{"compound": "InCl3", "space_group": "C2/m", "method": "r2SCAN+D3(BJ)", "V/N [A^3/atom]": 26.4}